DFT results

Calculations on CrAu5 [Pm] with hybrid DFT (HSE06) yield a density of states within about 0.4 eV of the Fermi level of 0.253 states/eV per atom and a largest spin moment on one atom of 4.104 μB.
Calculations on Mo3 Se6 Te2 Ti1 [No. 44] ((010) in-plane biaxial strain of +1.5%) with rev-vdW-DF2 yield a density of states within about 0.4 eV of the Fermi level of 0.446 states/eV per atom, an energy relative to the unstrained cell of 4.519 meV/atom and a mean in-plane stress, positive in tension of 2.358 GPa.
With WC, we obtain for Ta4Rh4As3P [Pm] a density of states within about 0.4 eV of the Fermi level of 0.568 states/eV per atom.
Calculations on Sn1 Te2 [No. 205] with DFT (LDA) (remark: doubtful) yield a density of states within about 0.4 eV of the Fermi level of 0.544 states/eV per atom.
With DFT-PBEsol, we obtain for ZrTi3Co2Ni2Ge4 [Pm] (at 4.5 GPa) a density of states within about 0.4 eV of the Fermi level of 0.728 states/eV per atom.
With DFT (r2SCAN), we obtain for Hf3FeCo2 [P-3m1] a density of states within about 0.4 eV of the Fermi level of 0.431 states/eV per atom, a spin polarisation near the Fermi level of 56.94 % and a largest spin moment on one atom of 1.301 μB.
Calculations on Cu2 Ni6 Pb11 Sn1 [No. 6] with r2SCAN+rVV10 yield a density of states within about 0.4 eV of the Fermi level of 0.480 states/eV per atom.
With rVV10, we obtain for Mo3 S7 Se1 V1 [No. 8] (-3% uniaxial strain parallel to [001]) a density of states within about 0.4 eV of the Fermi level of 0.356 states/eV per atom, an energy relative to the unstrained cell of 9.700 meV/atom and a uniaxial stress, positive in tension of -5.592 GPa.